Simulation summary

compound	system	theory	maximum long-time d-shell magnetic moment in the paramagnetic phase [μ_B]	maximum instantaneous local moment of a d shell [μ_B]
beta-Al9Mn3Si	Zn dopant on an Al site (Zn_{Al}) (13-fold site), 1 in 18	PBEsol+DMFT	0.977	2.118